According to DFT (LDA), tetragonal LiSc (P4/mmm) (1 + 1 superlattice) has a volume per atom of 19.9 Å³ per atom.

According to PBE+D3(BJ), TiMoSe2S2 (P-6m2) (2 + 2 superlattice) has a density of 5.330 g/cm3, a mean nearest-neighbour (NN) spacing of 2.474 angstrom, a unit cell dimension a of 3.273 angstrom, a cell length c of 12.29 angstrom, an average distance between S and its 3 nearest neighbours of 2.428 angstrom and an average distance between Se and its 3 nearest neighbours of 2.521 angstrom.

At the DFT (LDA) level, a 2D sheet of BiAsSe$_2$Te (two layers, turned 180°, Te over Bi) shows an interlayer binding energy E$_b$ of the two sheets of 0.266 J/m².

At the PBE+D3(BJ) level, a sheet of InGaTe2 (remark: doubtful) shows a VBM depth below vacuum of 5.34 eV.

At the PET-OMat-S (machine-learned potential) level, AlInGa2Sb4 (aluminum indium gallium antimonide) (No. 156) (1 + 1 superlattice) shows a Voigt–Reuss–Hill shear modulus of 23.38 GPa, an aggregate Young's modulus Y (VRH) of 59.15 GPa, a single-crystal elastic constant C11 of 74.39 GPa, a single-crystal elastic constant C12 of 29.43 GPa, a single-crystal elastic constant C13 of 20.35 GPa and a single-crystal elastic constant C33 of 88.72 GPa.

According to DFT-PBEsol, orthorhombic CoNiGeSi (Pmm2) has a density of states N(E) averaged over approximately E$_F$ ± 0.4 eV of 0.479 states/eV per atom.

According to PET-OMat-S (machine-learned potential), orthorhombic PbTiN$_2$ (Ima2) has a volume per atom of 16.3 Å³ per atom.

At the DFT (LDA) level, monoclinic AlGaAsSb (Pm) (3 + 3 superlattice) shows a volume per atom of 25.3 Å³ per atom.

At the DFT (LDA) level, a 2D sheet of MgSiS$_3$ (two layers, turned 180°, S over S) shows a density of states N(E) averaged over approximately E$_F$ ± 0.2 eV of 0.323 states/eV per atom.

At the DFT (r2SCAN) level, KGeSb (P63mc) shows a single-crystal elastic constant C33 of 45.33 GPa, a single-crystal elastic constant C44 of 16.09 GPa, a Voigt-Reuss-Hill Poisson ratio ν$_{VRH}$ of 0.233, an aggregate compressional wave velocity V$_P$ of 3.657 km/s, a v$_t$ (polycrystal) of 2.157 km/s and an elastic Debye temperature θ$_D$ of 223.8 K.

According to r²SCAN+rVV10, a 2D sheet of SnSTe (two layers, parallel, Te over Sn) (remark: doubtful) has a work function φ of 5.77 eV.

At the rSCAN level, NiIr (P4/mmm) (1 + 1 superlattice) shows a ρ$_0$ × λ (∥ c) of 5.454 10⁻¹⁶ Ω m².